Computed values

formula; symmetry; case; functional; remark; result
WVS3Se; P3m1; under biaxial strain of +1.5% in the (0001) plane, other dimensions fixed; MS2; -; "mean density of states in a window of roughly ±0.2 eV centred on EF 0.236 states/eV per atom; spin polarisation in the vicinity of the Fermi level -34.80 %; maximum local spin moment 1.024 Bohr magnetons"
Ta3S2; I4/mmm; -; DFT-PBEsol; -; mean density of states in a window of roughly ±0.2 eV centred on EF 0.460 states/eV per atom
Ga3BNSb3; Amm2; -; vdW-DF2; -; "mean density of states in a window of roughly ±0.2 eV centred on EF 0.260 states/eV per atom; GH 26.85 GPa; Hill-averaged Young's modulus 67.65 GPa; polycrystalline Poisson's ratio ν (Hill average) 0.260; aggregate compressional wave velocity VP 3.999 km/s; aggregate shear-wave velocity VS 2.278 km/s"
Pd2Au2Zn; I4/mmm; -; DFT (LDA); -; mean density of states in a window of roughly ±0.2 eV centred on EF 0.252 states/eV per atom
LaScGa2; Fm-3m; -; DFT-PBEsol; -; "mean density of states in a window of roughly ±0.2 eV centred on EF 0.520 states/eV per atom; mean Fermi velocity ⟨vF⟩ 4.369 10⁵ m/s; GH 39.81 GPa; Hill-averaged Young's modulus 100.3 GPa; elastic modulus C11 95.95 GPa; elastic modulus C12 56.51 GPa"
ScRhGe; P-62m; -; DFT-r2SCAN; -; mean density of states in a window of roughly ±0.2 eV centred on EF 0.359 states/eV per atom
ordered Sn0.5Si2Ge0.5C2; Cm; -; DFT-r2SCAN; -; mean density of states in a window of roughly ±0.2 eV centred on EF 0.079 states/eV per atom
Ca2La4CoNi3; Cm; (001) biaxial strain, ε = +1%; HSE12s; -; "mean density of states in a window of roughly ±0.2 eV centred on EF 0.742 states/eV per atom; strain energy per atom 1.397 meV per atom; average in-plane stress (σxx + σyy)/2 (tensile > 0) 0.756 GPa"
Au3CuAg2; C2/m; +3% uniaxial strain along [010]; PBEsol+D3(BJ); -; mean density of states in a window of roughly ±0.2 eV centred on EF 0.278 states/eV per atom
MoB (molybdenum monoboride); I4_1/amd; shear strain of +1.5% between the [110] and [001] directions; DFT-r2SCAN; -; "mean density of states in a window of roughly ±0.2 eV centred on EF 0.321 states/eV per atom; strain energy per atom 1.636 meV per atom; shear stress 3.392 GPa"
SrLaAg2Sb2; P-3m1; -; DFT-PBEsol; -; "mean density of states in a window of roughly ±0.2 eV centred on EF 0.384 states/eV per atom; GH 30.76 GPa; Hill-averaged Young's modulus 78.18 GPa; elastic modulus C11 125.3 GPa; elastic modulus C12 49.54 GPa; elastic modulus C13 37.86 GPa"
V4ZnC2P; P-6m2; -; r2SCAN+D3(BJ)-ATM; -; mean density of states in a window of roughly ±0.2 eV centred on EF 0.439 states/eV per atom
TaNb2W3; P4/mmm; -; DFT-HSE06; -; mean density of states in a window of roughly ±0.2 eV centred on EF 0.598 states/eV per atom
Cr5Te; Cmmm; at 8 GPa; rMS-RPBEl; -; mean density of states in a window of roughly ±0.2 eV centred on EF 0.633 states/eV per atom
ordered RhCd0.5Hg1.5; Cmmm; -1.5% [010] uniaxial strain; vdW-DF-cx; -; mean density of states in a window of roughly ±0.2 eV centred on EF 0.386 states/eV per atom
Hf2ZrMoSi2; Fmm2; -; TM; -; mean density of states in a window of roughly ±0.2 eV centred on EF 0.656 states/eV per atom
YC6; R-3m; fixed CaC6 cell; vdW-DF3-opt1; -; mean density of states in a window of roughly ±0.2 eV centred on EF 0.231 states/eV per atom
BaZrP2; R-3m; -; DFT-PBEsol; -; "mean density of states in a window of roughly ±0.2 eV centred on EF 0.196 states/eV per atom; mean Fermi velocity ⟨vF⟩ 5.458 10⁵ m/s"
D019 lanthanum trialuminide; -; -; DFT-r2SCAN; doubtful; mean density of states in a window of roughly ±0.2 eV centred on EF 0.288 states/eV per atom
Ti2WIn; P4/mmm; +1% [110] uniaxial strain; WC; -; "mean density of states in a window of roughly ±0.2 eV centred on EF 0.665 states/eV per atom; mean Fermi velocity ⟨vF⟩ 3.308 10⁵ m/s"
RuPt; Pmma; fixed RuRh cell; BEEF-vdW; -; "mean density of states in a window of roughly ±0.2 eV centred on EF 1.543 states/eV per atom; mean Fermi velocity ⟨vF⟩ 3.041 10⁵ m/s"
Eu3InO; Pm-3m; -; v2-sregTM; -; "mean density of states in a window of roughly ±0.2 eV centred on EF 2.929 states/eV per atom; spin polarisation in the vicinity of the Fermi level 68.15 %; maximum local spin moment 6.514 Bohr magnetons"
TaN2F4; P-1; -; MVS; -; mean density of states in a window of roughly ±0.2 eV centred on EF 0.696 states/eV per atom
VMnIrNi; Pmmm; +2% [100] uniaxial strain; optB88-vdW; doubtful; "mean density of states in a window of roughly ±0.2 eV centred on EF 0.987 states/eV per atom; mean Fermi velocity ⟨vF⟩ 2.861 10⁵ m/s; spin polarisation in the vicinity of the Fermi level -2.17 %; maximum local spin moment 2.474 Bohr magnetons"